- Ta4Rh5 (I4/mmm): r²SCAN N(E_F) with SOC 0.79 per eV per atom, binding energy per atom relative to free atoms (SOC included) 6.80 eV per atom
- Rh2TaAl (P4/mmm): r²SCAN N(E_F) with SOC 0.46 per eV per atom, binding energy per atom relative to free atoms (SOC included) 6.27 eV per atom
- Mg2CdOsO6 (R3): r²SCAN N(E_F) with SOC 0.32 per eV per atom
- PdPt2Au8 (C2/m): r²SCAN N(E_F) with SOC 0.32 per eV per atom
- RuRhPt6 (C2/m): r²SCAN N(E_F) with SOC 1.34 per eV per atom, binding energy per atom relative to free atoms (SOC included) 5.29 eV per atom
- ordered SrPd2Sb1.5As0.5 (P-4m2): r²SCAN N(E_F) with SOC 0.43 per eV per atom
- Hf2Ti4Sn3N3 (C2/c): r²SCAN N(E_F) with SOC 0.58 per eV per atom
- Ti12Ga3Sn (Pmmm): r²SCAN N(E_F) with SOC 1.03 per eV per atom
- Na3NpGe2Se6 (C2/m): r²SCAN+rVV10 N(E_F) with SOC 0.29 per eV per atom
- Pd12Pt3Zn (P4/mmm): r²SCAN N(E_F) with SOC 1.42 per eV per atom
- YMg14Sn (Amm2): r²SCAN N(E_F) with SOC 0.42 per eV per atom
- Mg4IrGe (C2/c): r²SCAN N(E_F) with SOC 0.52 per eV per atom
- Au7ZnAl2 (I4/mmm): r²SCAN N(E_F) with SOC 0.31 per eV per atom
- SrPt6Al12 (R-3m): r²SCAN N(E_F) with SOC 0.12 per eV per atom
- PuSb (Fm-3m): r²SCAN+rVV10 N(E_F) with SOC 2.41 per eV per atom
- Ba2Rh3Bi5 (Ibam): r²SCAN+rVV10 N(E_F) with SOC 0.44 per eV per atom
- Pt5Bi2 (C2/c): r²SCAN N(E_F) with SOC 0.52 per eV per atom
- TiW2 (I4/mmm): r²SCAN N(E_F) with SOC 0.85 per eV per atom, binding energy per atom relative to free atoms (SOC included) 6.63 eV per atom
- BaPtP (P21/c): r²SCAN+rVV10 N(E_F) with SOC 0.04 per eV per atom
- La2Y2Sn2O (I4/mmm): r²SCAN N(E_F) with SOC 0.32 per eV per atom
- Na4Cd3PaO8 (R-3m): r²SCAN N(E_F) with SOC 0.30 per eV per atom
- Fe4Sb3 (C2/m): r²SCAN N(E_F) with SOC 0.46 per eV per atom
- Y6Pt2Zn (Immm): r²SCAN N(E_F) with SOC 0.84 per eV per atom, binding energy per atom relative to free atoms (SOC included) 4.74 eV per atom
- Ag3ScSb3Se8 (R-3m): r²SCAN N(E_F) with SOC 0.26 per eV per atom